amorphous In-Zn-O with In:Zn = 1:3, O atom (bonded to 2 In and 2 Zn; 3.18 Å from the defect) at two interstitial H from a split H2 (charge 0; as one H on metal and a hydroxyl; the metals nearest to either H are Zn at 1.6 Å, Zn at 2.3 Å, Zn at 2.4 Å, Zn at 2.4 Å and Zn at 2.6 Å) by DFT-r2SCAN (remark: not checked against measurements; a learned potential made the glass; with the core hole its sign may differ) -> initial-state O 1s binding-energy shift (relative to its element's mean in the defect-free film) 0.42 eV, initial-state O 1s binding-energy shift (relative to the same atom without the defect) 0.11 eV
shorted FeCAP made of (001)-oriented Pca21 Hf₀.₅Zr₀.₅O₂ and W(110) electrodes, 8 cation planes thick, ordered alloy, bcc W strained to fit the film, abrupt single-domain model, polarization counted from cubic fluorite, with Nb in place of the metal of the electrode's first plane at its top interface, polarized away from the top interface, planes counted from the interface that the polarization points away from by r²SCAN+rVV10 (remark: not checked against measurements) -> density of states at the Fermi level in cation plane 7 0.0080 per eV per cation, density of states at the Fermi level in cation plane 8 0.21 per eV per cation
hydroxylated α-Al2O3(0001), with 15.3 bridging OH per nm², reaction O-H* + (O)2Zr(NEtMe)2* → (O)3Zr(NEtMe)* + HNEtMe (later ligand exchange; following O-H* + Zr(NEtMe)4 → O-Zr(NEtMe)3* + HNEtMe and then O-H* + O-Zr(NEtMe)3* → (O)2Zr(NEtMe)2* + HNEtMe; the grafted Zr is bonded to two O and one OH of the surface), 1.37 nm² cell by HSE06-D3(BJ)//r²SCAN+rVV10 (remark: not checked against measurements) -> reaction energy (to the separated products) 0.17 eV, reaction energy (to the separated products, at the best site found) 0.11 eV, reaction energy (to the adsorbed products, before desorption) -0.64 eV, desorption energy of the gaseous product 0.81 eV
1st TS of Zn-S scission in ZnS wet etching (etchant HF, water solvent, cluster model Zn(OH)(H₂O)₂-SH), 3 further explicit waters, etchant at 1 mol/L, a path on which the metal first binds the new group; at this point: Zn-F forms by ωB97M-V/SMD//B3LYP-D4 -> Zn-S Wiberg bond order (bond to the leaving group) 0.32, intrinsic atomic orbital charge on the central Zn 1.49 e, intrinsic atomic orbital charge on the leaving S -0.86 e, Zn-F Wiberg bond order (forming bond) 0.06
amorphous In-Ga-Zn oxide (In:Ga:Zn = 1:3:2), O atom (bonded to 2 In and 1 Ga; 3.66 Å from the defect) at interstitial H (charge -1; as a hydroxyl; nearest metals Ga at 2.4 Å, Zn at 2.4 Å, In at 2.7 Å, Ga at 3.0 Å and Ga at 3.0 Å) by DFT-r2SCAN (remark: such values missed their lab check; a learned potential made the glass; metals trap two of the electrons, and in HSE06 such forms are almost never as stable as charge +1) -> quadrupole coupling C_Q of ¹⁷O 6.26 MHz, field-gradient asymmetry η 0.46
amorphous 2:3:1 indium-gallium-zinc oxide, O atom (bonded to 1 In and 2 Ga; 3.55 Å from the defect) at interstitial H (charge +1; as a hydroxyl; nearest metals Ga at 2.4 Å, Ga at 2.5 Å, Ga at 2.9 Å, Ga at 2.9 Å and In at 3.4 Å) by HSE06 on r²SCAN geometries (remark: such values missed their lab check; a learned potential made the glass) -> quadrupole coupling C_Q of ¹⁷O 4.55 MHz
elemental rhodium [Fm-3m], germanium atoms randomly occupying rhodium lattice sites, defect-to-lattice-site ratio 12.0:100 by r²SCAN on PBEsol geometries -> density of states at the Fermi level 1.1 states/(eV atom)
surface reaction Al(C₂H₅)I* → AlI* + C₂H₅* on θ-phase CuAl₂(101) (Al/Cu termination) by harmonic transition-state theory on optB88-vdW//rev-vdW-DF2 (remark: the same calculation in rev-vdW-DF2 missed its lab check on barriers) -> log10 of the forward rate constant in s⁻¹ (200 °C) 3.1, log10 of the forward rate constant in s⁻¹ (300 °C) 4.7, log10 of the forward rate constant in s⁻¹ (400 °C) 5.8, log10 of the backward rate constant in s⁻¹ (300 °C, per site at unit coverages) 6.6
Cl-precovered Ir(111) (7.8 Cl per nm²) with adsorbed SiH₃SiH₂, simulation cell of 1.03 nm² in the surface plane by r²SCAN+rVV10//rev-vdW-DF2 (remark: the same calculation in rev-vdW-DF2 missed its lab check on clean surfaces; a bond is so stretched that an adsorbate may be little more than its pieces; the search may have missed a lower arrangement of the layer) -> formation energy (against SiH4(g) and H2(g)) -2.59 eV
rutile germanium(IV) oxide, Hg_Ge, overall spin moment 1 μB when the defect charge is +1, 2 μB when it is 0 by DD-r²SCAN -> mass-weighted displacement ΔQ between the charge states (+1/0) 1.20 amu^½ Å, largest displacement of an atom between the charge states (+1/0) 0.10 Å
uncovered (110) face of molybdenum, band of the skeletal bend at CH bonded to two C and two Mo (mixed with the skeletal bend at C bonded to two C, Mo and N; the higher in wavenumber of 2 such; one mode per cell) at the reacting site after the step aniline → NHPh* + H* (aniline dissociates at a bond to H), lateral cell size 1.1 nm² by DFT-PBEsol (remark: such values missed their lab check in r2SCAN+rVV10; the product may have lower forms) -> harmonic wavenumber 542 cm-1
amorphous-phase HfF₄, ligand transfer F* + Al(C2H5)3 → C2H5* + AlF(C2H5)2, which hands C2H5 to a top Hf atom (originally bonded to 6 F), lateral cell area of 1.39 nm² by HSE06-D3(BJ)//r²SCAN+rVV10 (remark: not checked against measurements; one site of one small amorphous model) -> energy of the most strongly bound state found (relative to the separated reactants) -1.86 eV, reaction energy (from the most strongly bound state found to the separated products) 2.00 eV